Computed values

Compound, Space group, System, Theory, Remark, Result
amorphous ZrO2 film on amorphous Al2O3, -, Zr atom (bonded to 5 O at 2.03 to 2.14 Å; 2.1 Å from the defect's centre; 0.9 Å into the amorphous ZrO2 from the interface) at an O vacancy (charge 0; 1.9 Å into the amorphous ZrO2 from the interface) in a stack, r2SCAN ΔSCF on HSE06 geometries, atoms' shifts narrowly missed their lab check; one small model of the interface, XPS binding-energy shift of Zr 3d from the same atom's defect-free value -1.10 eV
baddeleyite-type HfO2, -, "Zr_Hf–N_O, charge -1, on the O site with 4 Hf at 2.14 to 2.25 Å, atom: Zr with 6 O at 2.06 to 2.28 Å and 1 N at 2.17 Å, part of the defect", HSE06 ΔSCF on r2SCAN geometries, "such values missed their lab check, which had only other elements", ΔEB(Zr 3d) relative to Zr_Hf (q = 0) -0.72 eV
o-Hf0.5Zr0.5O2(100) on a-SiO2, -, Zr atom (bonded to 6 O at 2.08 to 2.23 Å and 1 Cl at 2.52 Å; bonded to the added Cl; 1.5 Å into the orthorhombic Hf0.5Zr0.5O2 from the interface) at an O vacancy with added Cl (charge -1; 0.1 Å into the amorphous SiO2 from the interface) in a stack, PBEsol ΔSCF on HSE06 geometries, atoms' shifts narrowly missed their lab check; one small model of the interface; the alloy is an ordered stand-in; includes a wider rearrangement of the stack; atoms move off their sites, "XPS binding-energy shift of Zr 3d from the same atom's defect-free value -0.30 eV; ΔEB^initial(Zr 3d) vs. the same atom without the defect -0.23 eV; ΔEB^final(Zr 3d), screening term only, vs. the same atom without the defect -0.07 eV"
HfZrO4, Pc, "Ta on Hf's site next to a vacancy of O, polar orthorhombic phase, Hf and Zr in alternate (001) planes, charge -1, on the O site with 2 Hf at 2.12 to 2.24 Å and 2 Zr at 2.15 to 2.26 Å, atom: Zr with 6 O at 2.06 to 2.27 Å, 2.1 Å from the defect", r2SCAN ΔSCF, "such values missed their lab check, which had only other elements", Zr 3d core-level binding energy shift from the defect-free crystal -1.84 eV; Zr 3d initial-state CLS vs. defect-free bulk -0.97 eV; final-state relaxation contribution to the Zr 3d BE shift from the perfect-lattice value -0.87 eV